Relaxed structures from a DFT study of acetone adsorbed on Si(111), with one H on each top Si atom

They can include metastable forms and reference structures, such as a clean host or a free molecule. Learned potentials proposed many of the starting structures, and made any amorphous part.

A slab (C3H24OSi54), relaxed in r2SCAN+rVV10 with the first 27 atoms held:
82
Lattice="11.531 0 0 -5.7655 9.9862 0 0 0 31" pbc="T T F"
H 1.922 1.11 5
H 5.766 1.11 5
H 9.609 1.11 5
H 0 4.438 5
H 3.844 4.438 5
H 7.687 4.438 5
H -1.922 7.767 5
H 1.922 7.767 5
H 5.766 7.767 5
Si 1.922 1.11 6.496
Si 5.766 1.11 6.496
Si 9.609 1.11 6.496
Si 0 4.438 6.496
Si 3.844 4.438 6.496
Si 7.687 4.438 6.496
Si -1.922 7.767 6.496
Si 1.922 7.767 6.496
Si 5.766 7.767 6.496
Si 0 0 7.28
Si 3.844 0 7.28
Si 7.687 0 7.28
Si -1.922 3.329 7.28
Si 1.922 3.329 7.28
Si 5.766 3.329 7.28
Si -3.844 6.657 7.28
Si 0 6.657 7.28
Si 3.844 6.657 7.28
Si 0.001 0 9.629
Si 3.844 0.002 9.63
Si -1.921 3.327 9.629
Si 1.925 3.327 9.63
Si 5.765 3.327 9.631
Si -3.845 6.658 9.629
Si 0.001 6.657 9.626
Si 3.844 6.657 9.629
Si 1.922 9.985 9.629
Si 0.002 2.219 10.416
Si 3.845 2.219 10.427
Si 7.688 2.217 10.416
Si -1.92 5.548 10.408
Si 1.921 5.547 10.412
Si 5.766 5.547 10.417
Si -3.842 8.877 10.416
Si 0 8.875 10.413
Si 3.845 8.876 10.417
Si 0.004 2.218 12.768
Si 3.849 2.221 12.783
Si 7.685 2.211 12.768
Si -1.918 5.548 12.756
Si 1.925 5.547 12.761
Si 5.76 5.546 12.77
Si -3.841 8.879 12.768
Si 0.001 8.878 12.762
Si 3.844 8.876 12.769
Si 1.926 1.11 13.537
Si 5.768 1.102 13.543
Si 9.612 1.11 13.528
Si 0.002 4.439 13.523
Si 3.839 4.441 13.542
Si 7.691 4.436 13.508
Si -1.919 7.765 13.524
Si 1.921 7.764 13.525
Si 5.769 7.767 13.528
H 1.917 1.105 15.032
H 5.781 1.082 15.035
H 9.613 1.111 15.025
H -0.003 4.443 15.02
H 7.716 4.444 15.003
H 3.825 4.461 15.033
H -1.919 7.758 15.021
H 1.92 7.763 15.022
H 5.769 7.768 15.025
O 5.28 3.04 16.802
H 6.743 5.709 16.857
H 7.595 2.065 17.128
C 6.2 3.685 17.257
H 8.363 3.676 17.293
H 5.053 5.493 17.373
C 6.077 5.162 17.53
C 7.524 3.045 17.594
H 6.402 5.394 18.547
H 7.587 2.928 18.68

A slab (C3H24OSi54), relaxed in r2SCAN+rVV10 with the first 27 atoms held:
82
Lattice="11.531 0 0 -5.7655 9.9862 0 0 0 31" pbc="T T F"
H 1.922 1.11 5
H 5.766 1.11 5
H 9.609 1.11 5
H 0 4.438 5
H 3.844 4.438 5
H 7.687 4.438 5
H -1.922 7.767 5
H 1.922 7.767 5
H 5.766 7.767 5
Si 1.922 1.11 6.496
Si 5.766 1.11 6.496
Si 9.609 1.11 6.496
Si 0 4.438 6.496
Si 3.844 4.438 6.496
Si 7.687 4.438 6.496
Si -1.922 7.767 6.496
Si 1.922 7.767 6.496
Si 5.766 7.767 6.496
Si 0 0 7.28
Si 3.844 0 7.28
Si 7.687 0 7.28
Si -1.922 3.329 7.28
Si 1.922 3.329 7.28
Si 5.766 3.329 7.28
Si -3.844 6.657 7.28
Si 0 6.657 7.28
Si 3.844 6.657 7.28
Si 0 -0.001 9.629
Si 3.844 0 9.629
Si 7.688 0.002 9.63
Si 1.922 3.327 9.629
Si 5.768 3.327 9.63
Si 9.608 3.328 9.631
Si -3.843 6.657 9.629
Si -0.001 6.657 9.629
Si 3.845 6.658 9.625
Si 0 2.218 10.417
Si 3.846 2.219 10.416
Si 7.689 2.219 10.427
Si -1.922 5.547 10.419
Si 1.925 5.548 10.406
Si 5.766 5.547 10.412
Si -3.843 8.876 10.416
Si 0.001 8.877 10.416
Si 3.844 8.875 10.413
Si -0.003 2.212 12.769
Si 3.847 2.218 12.768
Si 7.693 2.221 12.782
Si -1.927 5.546 12.773
Si 1.927 5.549 12.753
Si 5.769 5.547 12.761
Si -3.844 8.876 12.768
Si 0.002 8.878 12.768
Si 3.845 8.879 12.763
Si 1.924 1.11 13.528
Si 5.769 1.11 13.535
Si 9.611 1.103 13.545
Si 0.007 4.438 13.507
Si 3.846 4.439 13.522
Si 7.683 4.44 13.543
Si -1.919 7.767 13.528
Si 1.925 7.765 13.522
Si 5.764 7.764 13.525
H 1.925 1.111 15.025
H 5.76 1.104 15.031
H 9.623 1.084 15.036
H 0.042 4.45 15
H 3.838 4.444 15.019
H 7.667 4.458 15.035
H -1.919 7.771 15.025
H 1.924 7.755 15.019
H 5.765 7.763 15.022
O 9.3 3.164 16.775
H -0.746 5.844 16.916
H 0.046 2.182 17.26
C -1.335 3.819 17.262
H 0.821 3.794 17.314
H -2.481 5.63 17.264
C -1.478 5.297 17.518
C -0.022 3.192 17.658
H -1.256 5.527 18.563
H 0.04 3.154 18.75

A slab (C3H24OSi54), relaxed in r2SCAN+rVV10 with the first 27 atoms held:
82
Lattice="11.531 0 0 -5.7655 9.9862 0 0 0 31" pbc="T T F"
H 1.922 1.11 5
H 5.766 1.11 5
H 9.609 1.11 5
H 0 4.438 5
H 3.844 4.438 5
H 7.687 4.438 5
H -1.922 7.767 5
H 1.922 7.767 5
H 5.766 7.767 5
Si 1.922 1.11 6.496
Si 5.766 1.11 6.496
Si 9.609 1.11 6.496
Si 0 4.438 6.496
Si 3.844 4.438 6.496
Si 7.687 4.438 6.496
Si -1.922 7.767 6.496
Si 1.922 7.767 6.496
Si 5.766 7.767 6.496
Si 0 0 7.28
Si 3.844 0 7.28
Si 7.687 0 7.28
Si -1.922 3.329 7.28
Si 1.922 3.329 7.28
Si 5.766 3.329 7.28
Si -3.844 6.657 7.28
Si 0 6.657 7.28
Si 3.844 6.657 7.28
Si 3.843 0 9.629
Si -1.921 3.328 9.629
Si 1.922 3.327 9.628
Si 5.765 3.328 9.628
Si -3.843 6.658 9.629
Si 0 6.657 9.629
Si 3.845 6.66 9.63
Si -5.766 9.985 9.631
Si 1.926 9.985 9.63
Si 0.001 2.218 10.417
Si 3.845 2.218 10.416
Si 7.688 2.219 10.413
Si -1.921 5.547 10.416
Si 1.924 5.546 10.409
Si 5.766 5.546 10.414
Si -3.843 8.876 10.418
Si 0.001 8.877 10.411
Si 3.846 8.877 10.429
Si 0 2.217 12.768
Si 3.842 2.217 12.768
Si 7.692 2.218 12.762
Si -1.92 5.547 12.768
Si 1.924 5.543 12.758
Si 5.768 5.55 12.763
Si -3.845 8.874 12.77
Si 0 8.877 12.761
Si 3.854 8.88 12.787
Si 1.922 1.107 13.533
Si 5.769 1.11 13.523
Si 9.61 1.116 13.542
Si 0.003 4.437 13.526
Si 3.848 4.439 13.525
Si 7.687 4.436 13.525
Si -1.919 7.767 13.527
Si 1.923 7.763 13.511
Si 5.773 7.761 13.546
H 1.924 1.109 15.028
H 5.771 1.108 15.021
H 9.605 1.139 15.034
H 0.01 4.442 15.023
H 3.843 4.442 15.022
H 7.686 4.434 15.022
H 1.896 7.739 15.004
H 5.787 7.742 15.038
H -1.911 7.768 15.024
O 4.2 9.065 16.796
H 1.157 9.258 16.826
H 8.009 0.611 17.265
H 3.791 6.612 17.27
C 3.159 8.659 17.264
H 2.015 6.83 17.365
C 1.976 9.566 17.482
C 2.986 7.22 17.678
H 1.605 9.476 18.506
H 3.016 7.164 18.77

A slab (C3H24OSi54), relaxed in r2SCAN+rVV10 with the first 27 atoms held:
82
Lattice="11.531 0 0 -5.7655 9.9862 0 0 0 31" pbc="T T F"
H 1.922 1.11 5
H 5.766 1.11 5
H 9.609 1.11 5
H 0 4.438 5
H 3.844 4.438 5
H 7.687 4.438 5
H -1.922 7.767 5
H 1.922 7.767 5
H 5.766 7.767 5
Si 1.922 1.11 6.496
Si 5.766 1.11 6.496
Si 9.609 1.11 6.496
Si 0 4.438 6.496
Si 3.844 4.438 6.496
Si 7.687 4.438 6.496
Si -1.922 7.767 6.496
Si 1.922 7.767 6.496
Si 5.766 7.767 6.496
Si 0 0 7.28
Si 3.844 0 7.28
Si 7.687 0 7.28
Si -1.922 3.329 7.28
Si 1.922 3.329 7.28
Si 5.766 3.329 7.28
Si -3.844 6.657 7.28
Si 0 6.657 7.28
Si 3.844 6.657 7.28
Si -0.001 0.001 9.629
Si 3.845 0.001 9.625
Si 7.687 0 9.629
Si -1.921 3.329 9.629
Si 1.922 3.332 9.63
Si 5.766 3.329 9.629
Si -3.844 6.656 9.629
Si 0.003 6.656 9.63
Si 3.842 6.657 9.631
Si 0.001 2.22 10.416
Si 3.844 2.218 10.412
Si 7.688 2.219 10.417
Si -1.92 5.548 10.416
Si 1.923 5.548 10.428
Si 5.765 5.547 10.418
Si -3.842 8.877 10.406
Si -0.001 8.876 10.412
Si 3.843 8.876 10.417
Si 0.002 2.221 12.768
Si 3.845 2.221 12.761
Si 7.687 2.219 12.77
Si -1.918 5.547 12.768
Si 5.762 5.542 12.771
Si 1.927 5.55 12.784
Si -3.84 8.878 12.754
Si 0.003 8.876 12.761
Si 3.837 8.876 12.769
Si 1.925 1.108 13.523
Si 5.764 1.107 13.525
Si 9.612 1.109 13.528
Si 0.003 4.439 13.536
Si 3.845 4.431 13.543
Si 7.69 4.439 13.529
Si -1.921 7.768 13.523
Si 1.917 7.77 13.543
Si 5.769 7.769 13.507
H 1.925 1.1 15.019
H 5.762 1.106 15.022
H 9.614 1.11 15.025
H -0.006 4.433 15.031
H 3.857 4.407 15.035
H 7.691 4.44 15.026
H -1.927 7.773 15.019
H 1.903 7.792 15.035
H 5.797 7.788 15
O 3.462 6.455 16.762
H 6.535 6.597 17.018
H 3.613 8.956 17.109
C 4.441 6.984 17.243
H 5.399 8.918 17.216
H 5.544 5.149 17.338
C 5.684 6.2 17.578
C 4.47 8.459 17.558
H 5.927 6.314 18.638
H 4.434 8.591 18.644

A slab (C3H24OSi54), relaxed in r2SCAN+rVV10 with the first 27 atoms held:
82
Lattice="11.531 0 0 -5.7655 9.9862 0 0 0 31" pbc="T T F"
H 1.922 1.11 5
H 5.766 1.11 5
H 9.609 1.11 5
H 0 4.438 5
H 3.844 4.438 5
H 7.687 4.438 5
H -1.922 7.767 5
H 1.922 7.767 5
H 5.766 7.767 5
Si 1.922 1.11 6.496
Si 5.766 1.11 6.496
Si 9.609 1.11 6.496
Si 0 4.438 6.496
Si 3.844 4.438 6.496
Si 7.687 4.438 6.496
Si -1.922 7.767 6.496
Si 1.922 7.767 6.496
Si 5.766 7.767 6.496
Si 0 0 7.28
Si 3.844 0 7.28
Si 7.687 0 7.28
Si -1.922 3.329 7.28
Si 1.922 3.329 7.28
Si 5.766 3.329 7.28
Si -3.844 6.657 7.28
Si 0 6.657 7.28
Si 3.844 6.657 7.28
Si 0 0 9.628
Si 3.843 0.003 9.629
Si 7.688 0 9.628
Si -1.921 3.328 9.628
Si 1.923 3.329 9.632
Si 5.764 3.327 9.63
Si 0.002 6.655 9.629
Si 3.842 6.656 9.63
Si 7.687 6.656 9.626
Si 0.001 2.219 10.418
Si 3.843 2.221 10.426
Si 7.688 2.219 10.415
Si -1.923 5.548 10.411
Si 1.924 5.545 10.426
Si 5.765 5.546 10.411
Si -3.843 8.874 10.411
Si -0.001 8.875 10.408
Si 3.845 8.876 10.415
Si 0.001 2.219 12.77
Si 3.844 2.226 12.785
Si 7.689 2.22 12.765
Si -1.927 5.547 12.76
Si 1.93 5.543 12.784
Si 5.773 5.551 12.761
Si -3.846 8.87 12.759
Si 0 8.875 12.755
Si 3.846 8.876 12.765
Si 1.922 1.097 13.524
Si 5.771 1.102 13.522
Si 9.61 1.108 13.527
Si -0.008 4.442 13.524
Si 7.688 4.437 13.531
Si -1.92 7.766 13.522
Si 1.921 7.772 13.522
Si 5.767 7.765 13.531
Si 3.871 4.452 13.565
H 1.908 1.066 15.02
H 5.8 1.075 15.017
H 9.609 1.107 15.024
H -0.042 4.445 15.02
H 7.695 4.44 15.026
H -1.918 7.767 15.018
H 1.912 7.81 15.017
H 5.773 7.769 15.026
O 4.002 4.528 15.21
H 2.224 3.498 15.522
C 3.027 3.963 16.112
H 4.106 2.106 16.31
H 1.954 5.823 16.311
C 3.709 2.899 16.945
C 2.443 5.083 16.946
H 4.535 3.339 17.507
H 3.236 5.58 17.508
H 3.002 2.455 17.649
H 1.706 4.691 17.649
